First-principles data

Formula; Space group; Method; Result
Pd2Ga3; P-3m1; r2SCAN; "principal EFG component Vzz at the Pd site -1.91 ×10²¹ V/m²; (Vxx − Vyy)/Vzz at the Pd site 0.00; magnitude of the Pd quadrupole coupling constant 30.4 MHz; highest NQR transition frequency for Pd 9.13 MHz"
Fe2HfSn; Fm-3m; r2SCAN; "elastic shear modulus 76.4 GPa; modulus of elasticity 192 GPa; Poisson coefficient 0.26; theoretical density 10.9 g/cm^3; incompressibility K 131 GPa; universal elastic anisotropy index 0.29"
Mg15Hf; P-6m2; r2SCAN; "occupation n_5d per Hf atom 4.1; barycentre of the filled part of the Hf 5d band referenced to the Fermi energy -1.14 eV"
Au7Zn2; P-3m1; r2SCAN; N(EF) 0.28 per eV per atom
YIrSn2; Cmcm; r2SCAN; average imaginary part of the interband relative permittivity (800–2500 nm) 23
Fe3Al; I4/mmm; r2SCAN; atomic volume 12 Å^3/atom
La3NiAg; C2/m; r2SCAN; "elastic tensor component C44 15.3 GPa; elastic tensor component C55 13.6 GPa; elastic tensor component C66 16.1 GPa; elastic tensor component C15 3.7 GPa; elastic tensor component C25 -0.6 GPa; elastic tensor component C35 1.3 GPa"
KTl2Rh3F12; R-3m; r2SCAN; formation enthalpy -2.0 eV/atom
CuZn2MnS4; I-42m; r2SCAN; formation enthalpy -0.8 eV/atom
LaPdAu4; F-43m; r2SCAN; "L* value 78; a* coordinate in CIELAB color space 2; yellowness (b*) 1; chroma (C*ab) 2"
Co2VO3(PO4); Cm; r2SCAN+U; "width of the fully spin-polarized energy window below the VBM 0.09 eV; onset of opposite-spin states above the bottom of the conduction band 0.08 eV"
C18H10O4; P-1; HSE06; theoretical Eg 2.0 eV